Calculated properties

r²SCAN+rVV10 run on (101) surface of α-cristobalite SiO2 with 4.9 Q³ silanols per nm², reaction O-SiH2(NHtBu)* + H2O2 → O-SiH(NHtBu)(OH)* + H2O (oxidant's insertion; following O-H* + SiH2(NHtBu)2 → O-SiH2(NHtBu)* + tBuNH2; the grafted Si is bonded to one O of the surface), A_cell = 1.63 nm² finished: Si-O distance at the transition state (a bond that the reaction forms) = 1.98 Å, H-O distance at the transition state (a bond that the reaction forms, shorter of two) = 1.58 Å, H-O distance at the transition state (a bond that the reaction forms, longer of two) = 2.11 Å, Si-H distance at the transition state (a bond that the reaction breaks) = 1.61 Å, O-O distance at the transition state (a bond that the reaction breaks) = 1.81 Å, O-H distance at the transition state (a bond that the reaction breaks) = 0.97 Å